compound  symmetry  system  method  remark  result
cubic AlTe (aluminum monotelluride)  Fm-3m  on the lattice of GaTe  AM05  -  density of states within about 0.2 eV of the Fermi level 0.446 states/eV per atom; mean Fermi velocity 9.848 10⁵ m/s
orthorhombic TiCoPtAl  F222  -  HSE06  doubtful: the average over energy may be far from the value at the Fermi level itself, and can even change the other way  density of states within about 0.4 eV of the Fermi level 0.129 states/eV per atom